Calculated properties

Formula	Symmetry	Theory	Remark	Formation energy from the elements [eV per atom]
palladium lead chloride (PdPbCl6)	#166	r2SCAN	-	-0.82
Cu2Al2SeSTe2	#5	PET-MAD-S 1.6+D3(BJ) (machine-learned potential)	-	-0.60
Ti2MoGe2Si4	#21	r2SCAN	-	-0.42
LaSc5N6	P-3m1	optB88-vdW	doubtful: it includes the strain energy of another functional's geometry	-2.04